{"compound": "Mg2TiC2", "space_group": "No. 164", "method": "r2SCAN", "calculated density [g/cc]": 2.96, "energy above the convex hull of competing phases [meV/atom]": 356, "E_coh [eV/atom]": 4.70, "Fermi-level density of states [per eV per atom]": 0.30}
{"compound": "KNa2Ag2F5", "space_group": "R3m", "method": "r2SCAN+U", "calculated density [g/cc]": 4.63}
{"compound": "PtTe2Cl6", "space_group": "No. 2", "method": "r2SCAN+D4", "calculated density [g/cc]": 4.24, "energy above the convex hull of competing phases [meV/atom]": 44}
{"compound": "K7NbSiSe8", "space_group": "No. 81", "method": "r2SCAN", "calculated density [g/cc]": 2.98, "energy above the convex hull of competing phases [meV/atom]": 78, "E_coh [eV/atom]": 3.42}
{"compound": "Zr(HPO3)2", "space_group": "P-3m1", "method": "r2SCAN+rVV10", "calculated density [g/cc]": 3.08, "energy above the convex hull of competing phases [meV/atom]": -19, "E_coh [eV/atom]": 5.50}
{"compound": "LuCuW2O8", "space_group": "No. 2", "method": "r2SCAN", "calculated density [g/cc]": 8.08, "energy above the convex hull of competing phases [meV/atom]": 11, "E_coh [eV/atom]": 6.32}
{"compound": "Na3CeBiO5", "space_group": "No. 12", "method": "r2SCAN", "calculated density [g/cc]": 5.65, "energy above the convex hull of competing phases [meV/atom]": 35, "E_coh [eV/atom]": 4.54}
{"compound": "Na2MoO3(SeO3)", "space_group": "P213", "method": "r2SCAN+U", "calculated density [g/cc]": 3.67, "energy above the convex hull of competing phases [meV/atom]": 38}
{"compound": "Ca12Mg7", "space_group": "No. 204", "method": "r2SCAN", "calculated density [g/cc]": 1.59, "energy above the convex hull of competing phases [meV/atom]": 92, "E_coh [eV/atom]": 1.93, "Fermi-level density of states [per eV per atom]": 0.82}
{"compound": "Er3O4Br", "space_group": "No. 63", "method": "PBE", "calculated density [g/cc]": 7.88}
{"compound": "V3O2N2H", "space_group": "No. 187", "method": "PBE", "calculated density [g/cc]": 5.39, "energy above the convex hull of competing phases [meV/atom]": -19, "E_coh [eV/atom]": 5.91, "Fermi-level density of states [per eV per atom]": 0.10}
{"compound": "Ba2LuO3Br", "space_group": "No. 129", "method": "r2SCAN", "calculated density [g/cc]": 6.61, "energy above the convex hull of competing phases [meV/atom]": -22, "E_coh [eV/atom]": 5.79}
{"compound": "NaMn2CuAs2", "space_group": "P4/nmm", "method": "r2SCAN", "calculated density [g/cc]": 5.19, "energy above the convex hull of competing phases [meV/atom]": 46, "E_coh [eV/atom]": 3.31}
{"compound": "PbCdF6", "space_group": "No. 148", "method": "r2SCAN", "calculated density [g/cc]": 5.76, "energy above the convex hull of competing phases [meV/atom]": -21, "E_coh [eV/atom]": 3.39}
{"compound": "SrZn2", "space_group": "No. 141", "method": "r2SCAN", "calculated density [g/cc]": 4.77, "energy above the convex hull of competing phases [meV/atom]": -8, "E_coh [eV/atom]": 1.82, "Fermi-level density of states [per eV per atom]": 0.75}
{"compound": "rock-salt zirconium nitride", "method": "r2SCAN", "calculated density [g/cc]": 7.25, "E_coh [eV/atom]": 7.18, "Fermi-level density of states [per eV per atom]": 0.325, "expt.": "density = 7.35 g/cm³ (fcc), cohesive energy = 7.48 eV per atom (NaCl type)"}